Computed values

- tetragonal MgZr₂Ir₂ [P4/mbm]: r2SCAN ratio of absorption cross-section to particle volume for a small sphere suspended in water at wavelengths of 400 to 700 nm 13 μm²/μm³, ratio of absorption cross-section to particle volume for a small sphere suspended in water at wavelengths of 700 to 1350 nm 7.1 μm²/μm³
- monoclinic HfTaPt₄ [C2/m]: r2SCAN ratio of absorption cross-section to particle volume for a small sphere suspended in water at wavelengths of 400 to 700 nm 7.0 μm²/μm³, ratio of absorption cross-section to particle volume for a small sphere suspended in water at wavelengths of 700 to 1350 nm 6.3 μm²/μm³
- VMoN2 [P63/mmc]: r2SCAN ratio of absorption cross-section to particle volume for a small sphere suspended in water at wavelengths of 400 to 700 nm 14 μm²/μm³, ratio of absorption cross-section to particle volume for a small sphere suspended in water at wavelengths of 700 to 1350 nm 5.6 μm²/μm³
- tetragonal Sc₂AgIn [P4/mmm]: r2SCAN ratio of absorption cross-section to particle volume for a small sphere suspended in water at wavelengths of 400 to 700 nm 20 μm²/μm³, ratio of absorption cross-section to particle volume for a small sphere suspended in water at wavelengths of 700 to 1350 nm 6.0 μm²/μm³
- Ti2NbPd [P4/mmm]: r2SCAN ratio of absorption cross-section to particle volume for a small sphere suspended in water at wavelengths of 400 to 700 nm 14 μm²/μm³, ratio of absorption cross-section to particle volume for a small sphere suspended in water at wavelengths of 700 to 1350 nm 3.5 μm²/μm³
- monoclinic Y₅MgS₆ [C2/m]: r2SCAN ratio of absorption cross-section to particle volume for a small sphere suspended in water at wavelengths of 400 to 700 nm 56 μm²/μm³, ratio of absorption cross-section to particle volume for a small sphere suspended in water at wavelengths of 700 to 1350 nm 5.6 μm²/μm³
- tetragonal BaCd₂F₇ [I4/mmm]: r2SCAN ratio of absorption cross-section to particle volume for a small sphere suspended in water at wavelengths of 400 to 700 nm 2.3 μm²/μm³, ratio of absorption cross-section to particle volume for a small sphere suspended in water at wavelengths of 700 to 1350 nm 14 μm²/μm³
- FeRh6Cu [P4/mmm]: r2SCAN ratio of absorption cross-section to particle volume for a small sphere suspended in water at wavelengths of 400 to 700 nm 8.5 μm²/μm³, ratio of absorption cross-section to particle volume for a small sphere suspended in water at wavelengths of 700 to 1350 nm 2.0 μm²/μm³